We ran DFT (r2SCAN) on Ba$_2$H$_3$I in P-3m1, no. 164 and found that its mass per unit volume is 4.71 g/cm3, its energy above the convex hull of competing phases is -13 meV per atom and its atomisation energy per atom is 3.11 eV atom⁻¹. When GaHo$_2$Si in P2$_1$/m, no. 11 is calculated with DFT (r2SCAN), the mass per unit volume is 8.00 g/cm3, the energy above the convex hull of competing phases is -14 meV per atom and the total DOS at the Fermi energy is 0.52 per eV per atom. We ran r2SCAN+U on calcite-type vanadium(III) borate and found that its mass per unit volume is 4.05 g/cm3 and its energy above the convex hull of competing phases is -41 meV per atom. When Ca$_5$P$_3$H in P6$_3$/mcm, no. 193 is calculated with r2SCAN+rVV10, the mass per unit volume is 2.56 g/cm3, the energy above the convex hull of competing phases is -54 meV per atom and the atomisation energy per atom is 3.95 eV atom⁻¹. We ran DFT (r2SCAN) on VCr2C2 in Cmcm and found that its mass per unit volume is 6.18 g/cm3, its energy above the convex hull of competing phases is 79 meV per atom and its total DOS at the Fermi energy is 0.60 per eV per atom. Experiment gives AlCa3Sb3 (Pnma) a density of 4.14 g/cm³ (theoretical density from unit cell). When AlCa$_3$Sb$_3$ in Pnma, no. 62 is calculated with DFT (r2SCAN), the mass per unit volume is 4.09 g/cm3, the energy above the convex hull of competing phases is -16 meV per atom and the atomisation energy per atom is 3.52 eV atom⁻¹. When YCo3 in Cmcm is calculated with DFT (r2SCAN), the mass per unit volume is 7.51 g/cm3, the energy above the convex hull of competing phases is 39 meV per atom, the atomisation energy per atom is 4.67 eV atom⁻¹ and the total DOS at the Fermi energy is 0.65 per eV per atom. When In$_4$CdSb$_4$S in Cm, no. 8 is calculated with r2SCAN+rVV10, the mass per unit volume is 5.55 g/cm3, the energy above the convex hull of competing phases is 35 meV per atom and the atomisation energy per atom is 2.90 eV atom⁻¹. We ran r2SCAN+rVV10 on Ag$_3$Cs$_3$Sb$_2$ in R-3m, no. 166 and found that its mass per unit volume is 5.54 g/cm3 and its atomisation energy per atom is 2.60 eV atom⁻¹. We ran r2SCAN+rVV10 on anti-Ruddlesden–Popper Bi$_2$Ca$_4$O and found that its mass per unit volume is 5.40 g/cm3 and its atomisation energy per atom is 4.16 eV atom⁻¹. We ran DFT (r2SCAN) on SnAlAgTe$_4$ in I-4, no. 82 and found that its mass per unit volume is 5.34 g/cm3, its energy above the convex hull of competing phases is -4 meV per atom and its atomisation energy per atom is 3.02 eV atom⁻¹. When Ga$_3$Ca$_3$N$_5$ in P-1, no. 2 is calculated with DFT (r2SCAN), the mass per unit volume is 4.37 g/cm3, the energy above the convex hull of competing phases is 35 meV per atom and the atomisation energy per atom is 4.36 eV atom⁻¹. When Ga$_2$Ge$_2$O$_7$ in P2$_1$/c, no. 14 is calculated with DFT (r2SCAN), the mass per unit volume is 4.987 g/cm3, the energy above the convex hull of competing phases is 63 meV per atom and the atomisation energy per atom is 4.87 eV atom⁻¹. When Cu2ZnO4 in I41/amd is calculated with r2SCAN+U, the mass per unit volume is 5.59 g/cm3 and the energy above the convex hull of competing phases is 75 meV per atom. We ran r2SCAN+rVV10 on RbPb2F5 in Immm and found that its mass per unit volume is 6.77 g/cm3, its energy above the convex hull of competing phases is 50 meV per atom and its atomisation energy per atom is 4.04 eV atom⁻¹. We ran DFT (r2SCAN) on Y4AuGa12 in Im-3m and found that its mass per unit volume is 7.19 g/cm3, its energy above the convex hull of competing phases is 10 meV per atom, its atomisation energy per atom is 3.76 eV atom⁻¹ and its total DOS at the Fermi energy is 0.30 per eV per atom. We ran r2SCAN+rVV10 on InBiS$_3$ in P2$_1$/m, no. 11 and found that its mass per unit volume is 5.62 g/cm3, its energy above the convex hull of competing phases is 29 meV per atom and its atomisation energy per atom is 3.46 eV atom⁻¹. We ran DFT (r2SCAN) on Ge$_3$Te$_4$ in R-3m, no. 166 and found that its mass per unit volume is 6.16 g/cm3, its energy above the convex hull of competing phases is 50 meV per atom and its total DOS at the Fermi energy is 0.60 per eV per atom. We ran DFT (r2SCAN) on GaZn$_2$AgS$_4$ in I-42m, no. 121 and found that its mass per unit volume is 4.42 g/cm3, its energy above the convex hull of competing phases is 10 meV per atom and its atomisation energy per atom is 3.36 eV atom⁻¹. We ran DFT (r2SCAN) on GaZr$_3$O in Cmcm, no. 63 and found that its mass per unit volume is 7.04 g/cm3, its energy above the convex hull of competing phases is -2 meV per atom, its atomisation energy per atom is 6.04 eV atom⁻¹ and its total DOS at the Fermi energy is 0.47 per eV per atom. We ran r2SCAN+U on Sc3VO6 in Ia-3 and found that its mass per unit volume is 4.06 g/cm3 and its energy above the convex hull of competing phases is 14 meV per atom. When Al$_4$CdAs$_4$S in R3m, no. 160 is calculated with DFT (r2SCAN), the mass per unit volume is 3.94 g/cm3, the energy above the convex hull of competing phases is -11 meV per atom and the atomisation energy per atom is 3.66 eV atom⁻¹. As measured, ThSi (Pnma) has a density of 9.03 g/cm³. We ran DFT (r2SCAN) on thorium monosilicide in Pnma, no. 62 and found that its mass per unit volume is 8.86 g/cm3, its energy above the convex hull of competing phases is -29 meV per atom, its atomisation energy per atom is 6.02 eV atom⁻¹ and its total DOS at the Fermi energy is 0.55 per eV per atom. When Ir$_3$Mn in P6$_3$/mmc, no. 194 is calculated with DFT (r2SCAN), the mass per unit volume is 18.88 g/cm3, the energy above the convex hull of competing phases is 54 meV per atom, the atomisation energy per atom is 6.35 eV atom⁻¹ and the total DOS at the Fermi energy is 0.95 per eV per atom. We ran DFT (r2SCAN) on cubic CaZrF6 in Fm-3m and found that its mass per unit volume is 2.62 g/cm3, its energy above the convex hull of competing phases is 38 meV per atom and its atomisation energy per atom is 5.74 eV atom⁻¹. We ran DFT (r2SCAN) on Ga2SbP in I-42d and found that its mass per unit volume is 5.03 g/cm3, its energy above the convex hull of competing phases is 37 meV per atom and its atomisation energy per atom is 3.25 eV atom⁻¹. We ran r2SCAN+rVV10 on 3R-copper indium oxide and found that its mass per unit volume is 6.45 g/cm3, its energy above the convex hull of competing phases is 35 meV per atom and its atomisation energy per atom is 4.48 eV atom⁻¹. In experiments on SiSe2 (Ibam), the density is 3.65 g/cm³. In experiments on SiSe2 (phase not stated), the cohesive energy is 3.61 eV per atom (heats of formation). We ran r2SCAN+rVV10 on orthorhombic silicon(IV) selenide in Ibam, no. 72 and found that its mass per unit volume is 3.68 g/cm3, its energy above the convex hull of competing phases is 15 meV per atom and its atomisation energy per atom is 3.90 eV atom⁻¹. We ran DFT (r2SCAN) on Heusler AlMnFe$_2$ in Fm-3m, no. 225 (nonmagnetic calculation) and found that its mass per unit volume is 7.43 g/cm3, its atomisation energy per atom is 3.72 eV atom⁻¹ and its total DOS at the Fermi energy is 1.663 per eV per atom. Experiment gives AgI (F-43m) a density of 5.67 g/cm³ (miersite, calculated from X-ray cell). Experiment gives AgI (phase not stated) a cohesive energy of 453.23 kJ/mol (enthalpy of atomisation at 298.15 K). We ran DFT (r2SCAN) on AgI in F-43m and found that its mass per unit volume is 5.48 g/cm3, its energy above the convex hull of competing phases is -81 meV per atom and its atomisation energy per atom is 2.37 eV atom⁻¹. In the lab, SiP (Cmc21) shows a density of 2.4 g/cm³ (powder). We ran r2SCAN+rVV10 on silicon monophosphide in C2/m, no. 12 and found that its mass per unit volume is 2.37 g/cm3, its energy above the convex hull of competing phases is -42 meV per atom and its atomisation energy per atom is 4.35 eV atom⁻¹. We ran DFT (r2SCAN) on InCo$_8$Zr$_3$ in P3m1, no. 156 and found that its mass per unit volume is 8.54 g/cm3, its energy above the convex hull of competing phases is 53 meV per atom, its atomisation energy per atom is 4.96 eV atom⁻¹ and its total DOS at the Fermi energy is 0.96 per eV per atom.